Compound	Space group	Case	Functional	Remark	Result
rhombohedral NiCu3	R-3m	(11-20) surface, 5.0 Å film	PBEsol	-	surface energy per unit area 2.19 J/m²
monoclinic SnTeO5	C2/c	-	HSE06	doubtful: two programs disagree under PBEsol	calculated energy band gap 2.78 eV